Calculations on an O atom (bonded to 1 Si at 1.61 Å and 1 Zr at 1.94 Å with an angle of 136°; 2.8 Å from the defect's centre; 0.4 Å into the amorphous SiO2 from the interface) at an O vacancy (charge 0; 0.3 Å into the amorphous ZrO2 from the interface) in a stack of non-crystalline ZrO2 layer over a non-crystalline SiO2 underlayer with HSE06 (remark: one small model of the interface) yield a ground-state IAO charge of O of -0.84 e.

Calculations on an O atom (bonded to 4 Hf at 2.00 to 2.37 Å; 2.2 Å from the defect's centre; 2.2 Å into the amorphous HfO2 from the interface) at an O vacancy (charge 0; 0.5 Å into the amorphous HfO2 from the interface) in a stack of non-crystalline HfO2 layer over a non-crystalline Al2O3 underlayer with HSE06 (remark: one small model of the interface) yield a ground-state IAO charge of O of -0.72 e.

Calculations on an O atom (bonded to 1 Si at 1.56 Å and 1 Al at 1.73 Å with an angle of 163°; 3.3 Å from the defect's centre; 2.7 Å into the amorphous Al2SiO5 from the interface at the Ga face (0001) of GaN) at a Ga dangling bond (backed by three N) with added F (charge 0; 0.2 Å into the GaN from the interface at the Ga face (0001) of GaN) in a stack of Al2SiO5/GaN(0001) stack with HSE06 (remark: one small model of the interface) yield a ground-state IAO charge of O of -0.92 e.

Calculations on an O atom (bonded to 3 Al at 1.74 to 1.91 Å and 1 Zn at 2.05 Å; 2.4 Å from the defect's centre; 2.1 Å into the amorphous Al2O3 from the interface) at an O vacancy (charge 0; 0.1 Å into the amorphous Al2O3 from the interface) in a stack of non-crystalline Al2O3 layer over a non-crystalline InGaZn4O7 underlayer with HSE06 (remark: one small model of the interface; includes a wider rearrangement of the stack) yield a ground-state IAO charge of O of -0.96 e.

With HSE06, we obtain for an O atom (bonded to 2 Si at 1.62 to 1.65 Å with an angle of 122°; 2.3 Å from the defect's centre; 3.0 Å into the amorphous SiO2 from the interface at the Si face (0001) of 4H-SiC) at a Si dangling bond (backed by three O) with added Cl (charge 0; 5.0 Å into the amorphous SiO2 from the interface at the Si face (0001) of 4H-SiC) in a stack of SiO2/4H-SiC structure with polar interfaces (remark: one small model of the interface) a ground-state IAO charge of O of -0.91 e.

With HSE06 on HSE06+D3(BJ) geometries, we obtain for an O atom (bonded to 4 Hf at 2.02 to 2.71 Å; 2.3 Å from the defect's centre; 4.8 Å into the amorphous HfO2 from the interface) at an O vacancy (charge 0; 5.2 Å into the amorphous HfO2 from the interface) in a stack of a-HfO2/ML-WS2 (remark: one small model of the interface) a ground-state IAO charge of O of -0.75 e.

Calculations on an O atom (bonded to 1 Si at 1.57 Å and 1 Hf at 1.96 Å with an angle of 158°; 4.3 Å from the defect's centre; 0.8 Å into the amorphous SiO2 from the interface) at interstitial H (charge -1; 0.5 Å into the amorphous SiO2 from the interface) in a stack of monoclinic HfO2(001) film on an amorphous SiO2 substrate with HSE06 (remark: one small model of the interface) yield a ground-state IAO charge of O of -0.84 e.

With HSE06, we obtain for an O atom (bonded to 1 Ga at 1.85 Å, 1 Zn at 1.96 Å and 1 In at 2.15 Å; 2.6 Å from the defect's centre; 5.2 Å into the amorphous InGaZnO4 from the interface) at an O vacancy (charge 0; 6.3 Å into the amorphous InGaZnO4 from the interface) in a stack of amorphous HfO2 on amorphous InGaZnO4 (remark: one small model of the interface; includes a wider rearrangement of the stack) a ground-state IAO charge of O of -0.91 e.

With HSE06, we obtain for an added O atom (bonded to 3 Al at 1.80 to 1.91 Å; 2.8 Å into the amorphous Al2O3 from the interface) at interstitial O (charge -2; 2.8 Å into the amorphous Al2O3 from the interface) in a stack of non-crystalline Al2O3 layer over a non-crystalline InGa3Zn2O8 underlayer (remark: one small model of the interface; includes a wider rearrangement of the stack) a ground-state IAO charge of O of -0.94 e.

With HSE06, we obtain for an O atom (bonded to 3 Al at 1.76 to 1.90 Å; 2.6 Å from the defect's centre; 3.0 Å into the amorphous Al2O3 from the interface) at interstitial H (charge -1; 3.1 Å into the amorphous Al2O3 from the interface) in a stack of non-crystalline ZrO2 layer over a non-crystalline Al2O3 underlayer (remark: one small model of the interface; includes a wider rearrangement of the stack) a ground-state IAO charge of O of -0.90 e.

Calculations on an O atom (bonded to 2 Si at 1.64 to 1.65 Å with an angle of 127°; 2.8 Å from the defect's centre; 1.9 Å into the amorphous SiO2 from the interface) at a Si dangling bond (backed by three Si) with added OH (charge 0; 0.1 Å into the Si from the interface) in a stack of nitrided SiO2 on Si(001) with HSE06 (remark: one small model of the interface) yield a ground-state IAO charge of O of -0.91 e.

Calculations on an O atom (bonded to 1 B at 1.36 Å and 1 Si at 1.70 Å with an angle of 135°; bonded to the added B; 0.2 Å into the Si from the interface) at a Si dangling bond (backed by two Si and one O) with B in place of the Si (charge 0; 0.9 Å into the Si from the interface) in a stack of HfO2 on Si(001) with HSE06 (remark: one small model of the interface) yield a ground-state IAO charge of O of -0.63 e.

Calculations on an O atom (bonded to 2 Hf at 1.90 to 1.94 Å with an angle of 142°; 0.8 Å from the defect's centre; 2.4 Å into the amorphous HfO2 from the interface at the Ga face (0001) of GaN) at an O vacancy (charge 0; 2.5 Å into the amorphous HfO2 from the interface at the Ga face (0001) of GaN) in a stack of HfO2/GaN(0001) stack with HSE06 (remark: one small model of the interface; atoms move off their sites) yield a ground-state IAO charge of O of -0.67 e.